First-principles data

Q: What does HSE06 give for interstitial H in amorphous InGaZnO4 (168-atom sample no. 5, Fermi level at the conduction band minimum, against ½H2) (remark: a learned potential made the glass; not checked against measurements)?
A: The formation energy at the most stable site in charge state +1 is -0.98 eV and the minimum formation energy across sites in the -1 charge state, excluding non-hydride configurations at -1 is 0.54 eV.